crystal & symmetry & functional & result \\
\hline
FrKCl$_{2}$ & R$\bar{3}$m, no. 166 & PBEsol & Hill shear modulus 7.67 GPa; aggregate Young's modulus Y (VRH) 19.81 GPa; elastic tensor component C$_{11}$ 24.37 GPa; elastic tensor component C$_{12}$ 9.02 GPa; elastic tensor component C$_{13}$ 13.00 GPa \\
TiPd$_{2}$Zn$_{3}$ & P4mm, no. 99 & HSE06 & calculated band-gap energy 0.00 eV \\